r2SCAN+rVV10 predicts that ordered SnSe₀.₅S₀.₅ (space group Pm, #6) (superlattice, 1/1 stacking) has an avg. distance from S to its 5 NNs of 2.949 Å and an avg. distance from Se to its 5 NNs of 2.957 Å.